Computed values

At the PBE0-D3(BJ)//ωB97X-D3(BJ) level, gas-phase dissociative attachment (e + TiCl2(OH)2 → OH⁻ + TiCl2(OH)) (remark: not checked against measurements) shows a thermochemical reaction threshold ΔE(0 K) of 2.69 eV.
At the ωB97M-V//ωB97X-D3(BJ) level, the gas-phase dissociative ionization e⁻ + Sb(OEt)3 → Sb(OEt)2⁺ + OEt + 2 e⁻ (remark: not checked against measurements; a structure keeps a stray imaginary mode) shows a thermochemical reaction threshold ΔE(0 K) of 10.03 eV.
At the PBE0-D3(BJ)//ωB97X-D3(BJ) level, the CoCl2⁺ + Cl + 2e⁻ channel in electron ionization of gaseous CoCl3 (remark: not checked against measurements) shows a thermochemical reaction threshold ΔE(0 K) of 12.33 eV.
At the ωB97M-V//ωB97X-D3(BJ) level, the formation of the CO⁺/RuH2(CO)3⁻ ion pair in electron collisions with free RuH2(CO)4 molecules (remark: not checked against measurements) shows a thermochemical reaction threshold ΔE(0 K) of 14.18 eV.
At the PBE0-D3(BJ)//ωB97X-D3(BJ) level, the gas-phase dissociative ionization e⁻ + Mo(CNMe) → Mo⁺ + CNMe + 2 e⁻ (CNMe: methyl isocyanide) (remark: not checked against measurements; a ground state's spin is unsure) shows a thermochemical reaction threshold ΔE(0 K) of 7.99 eV.
At the r2SCAN-D4//ωB97X-D3(BJ) level, gas-phase dissociative attachment (e + AlCl(SH) → SH⁻ + AlCl) (remark: not checked against measurements) shows a thermochemical reaction threshold ΔE(0 K) of 0.09 eV.
According to CCSD(T)//ωB97X-D3(BJ), the dissociative attachment process e + ReOF2 → O + ReF2⁻ in the gas phase (remark: not checked against measurements; some of this molecule's thresholds have a large triples correction) has a thermochemical reaction threshold ΔE(0 K) of 4.78 eV.
According to B2GP-PLYP-D3(BJ)//ωB97X-D3(BJ), the gas-phase dissociative ionization e⁻ + W(tBu)F5 → W(tBu)F4 + F⁺ + 2 e⁻ (remark: not checked against measurements) has a thermochemical reaction threshold ΔE(0 K) of 21.61 eV.
At the B2GP-PLYP-D3(BJ)//ωB97X-D3(BJ) level, the gas-phase dissociative electron attachment e⁻ + Si(OH)3(OMe) → Si(OH)3 + OCH3⁻ (remark: not checked against measurements) shows a thermochemical reaction threshold ΔE(0 K) of 3.80 eV.
According to PBE0-D3(BJ)//ωB97X-D3(BJ), dissociative electron attachment to gas-phase Lu(OH) giving OH⁻ and Lu (remark: not checked against measurements; an atom's spin-orbit lowering may be too small) has a thermochemical reaction threshold ΔE(0 K) of 4.26 eV.
According to r2SCAN-D4//ωB97X-D3(BJ), the CoCl⁻ + OH channel of dissociative attachment to CoCl(OH) in the gas phase (remark: not checked against measurements) has a thermochemical reaction threshold ΔE(0 K) of 2.60 eV.
According to B2GP-PLYP-D3(BJ)//ωB97X-D3(BJ), the formation of the C2H4⁺/SiH2⁻ ion pair in electron collisions with free SiH2(C2H4) molecules (remark: not checked against measurements) has a thermochemical reaction threshold ΔE(0 K) of 11.17 eV.
At the r2SCAN-D4//ωB97X-D3(BJ) level, the gas-phase dissociative electron attachment e⁻ + Mo(cod)(CO)4 → Mo(cod)(CO)3⁻ + CO (cod: 1,5-cyclooctadiene) (remark: not checked against measurements) shows a thermochemical reaction threshold ΔE(0 K) of 0.10 eV.
According to CCSD(T)//ωB97X-D3(BJ), dissociative electron attachment to gas-phase GeCl(OH) yielding Cl⁻ and Ge(OH) (remark: not checked against measurements) has a thermochemical reaction threshold ΔE(0 K) of 0.73 eV.
At the B2GP-PLYP-D3(BJ)//ωB97X-D3(BJ) level, the gas-phase dissociative ionization e⁻ + NEtMe → C2H5⁺ + NMe + 2 e⁻ (parent molecule: ethylmethylaminyl radical) (remark: not checked against measurements) shows a thermochemical reaction threshold ΔE(0 K) of 11.10 eV.
At the PBE0-D3(BJ)//ωB97X-D3(BJ) level, the gas-phase dissociative ionization e⁻ + SiCpH2 → SiCpH⁺ + H + 2 e⁻ (remark: not checked against measurements) shows a thermochemical reaction threshold ΔE(0 K) of 9.45 eV.
According to CCSD(T)//ωB97X-D3(BJ), the gas-phase dissociative electron attachment e⁻ + GeF3 → GeF2 + F⁻ (remark: not checked against measurements) has a thermochemical reaction threshold ΔE(0 K) of -0.48 eV.
According to B2GP-PLYP-D3(BJ)//ωB97X-D3(BJ), the Mo⁺ + I⁻ ion-pair channel in gas-phase electron–MoI collisions (remark: not checked against measurements) has a thermochemical reaction threshold ΔE(0 K) of 6.80 eV.
At the B2GP-PLYP-D3(BJ)//ωB97X-D3(BJ) level, the gas-phase dissociative ionization e⁻ + LaMeCl2 → LaMeCl⁺ + Cl + 2 e⁻ (remark: not checked against measurements) shows a thermochemical reaction threshold ΔE(0 K) of 10.86 eV.
At the PBE0-D3(BJ)//ωB97X-D3(BJ) level, the gas-phase dissociative electron attachment e⁻ + IrH(PF3)4 → IrH(PF3)3⁻ + PF3 (remark: not checked against measurements) shows a thermochemical reaction threshold ΔE(0 K) of -0.23 eV.
At the CCSD(T)//ωB97X-D3(BJ) level, the gas-phase dissociative electron attachment e⁻ + C2HCl3 → CHClCCl + Cl⁻ (parent molecule: trichloroethylene) (remark: not checked against measurements) shows a thermochemical reaction threshold ΔE(0 K) of 0.26 eV.
At the PBE0-D3(BJ)//ωB97X-D3(BJ) level, dissociative electron attachment to gas-phase GeH2(PH3) yielding H⁻ and GeH(PH3) (remark: not checked against measurements) shows a thermochemical reaction threshold ΔE(0 K) of 2.22 eV.
At the PBE0-D3(BJ)//ωB97X-D3(BJ) level, the gas-phase dissociative ionization e⁻ + Ta(NtBu)(OH)2 → Ta(NtBu)(OH) + OH⁺ + 2 e⁻ (remark: not checked against measurements) shows a thermochemical reaction threshold ΔE(0 K) of 18.39 eV.
At the ωB97M-V//ωB97X-D3(BJ) level, the gas-phase dissociative electron attachment e⁻ + InMe2(CH2tBu) → InMe2 + CH2tBu⁻ (remark: not checked against measurements) shows a thermochemical reaction threshold ΔE(0 K) of 2.53 eV.
At the r2SCAN-D4//ωB97X-D3(BJ) level, dissociative electron attachment to gas-phase BHF2 yielding F⁻ and BHF (remark: not checked against measurements) shows a thermochemical reaction threshold ΔE(0 K) of 3.96 eV.
According to r2SCAN-D4//ωB97X-D3(BJ), the gas-phase dissociative electron attachment e⁻ + ZrCl3(dmp) → ZrCl2(dmp) + Cl⁻ (dmp: 3-dimethylaminopropyl) (remark: not checked against measurements) has a thermochemical reaction threshold ΔE(0 K) of 1.37 eV.
According to ωB97M-V//ωB97X-D3(BJ), the SnBr2⁺ + O + 2e⁻ channel in electron ionization of gaseous SnOBr2 (remark: not checked against measurements) has a thermochemical reaction threshold ΔE(0 K) of 11.77 eV.
At the CCSD(T)//ωB97X-D3(BJ) level, electron-impact cracking of Mo(C2H4)(CO)2 gas to Mo(CO)2⁺ + C2H4 + 2e⁻ (remark: not checked against measurements; a large triples correction) shows a thermochemical reaction threshold ΔE(0 K) of 8.79 eV.
At the ωB97M-V//ωB97X-D3(BJ) level, the gas-phase dissociative ionization e⁻ + TaCl5(NMe3) → TaCl5⁺ + NMe3 + 2 e⁻ (remark: not checked against measurements) shows a thermochemical reaction threshold ΔE(0 K) of 11.41 eV.
At the B2GP-PLYP-D3(BJ)//ωB97X-D3(BJ) level, the gas-phase ion-pair formation e⁻ + SiCpH3 → SiH3⁺ + Cp⁻ + e⁻ (remark: not checked against measurements) shows a thermochemical reaction threshold ΔE(0 K) of 9.18 eV.
At the B2GP-PLYP-D3(BJ)//ωB97X-D3(BJ) level, the gas-phase ion-pair formation e⁻ + InCl2(NEt2) → InCl(NEt2)⁺ + Cl⁻ + e⁻ (remark: not checked against measurements) shows a thermochemical reaction threshold ΔE(0 K) of 7.03 eV.
According to ωB97M-V//ωB97X-D3(BJ), the gas-phase dissociative ionization e⁻ + OsH → Os⁺ + H + 2 e⁻ (remark: not checked against measurements) has a thermochemical reaction threshold ΔE(0 K) of 11.13 eV.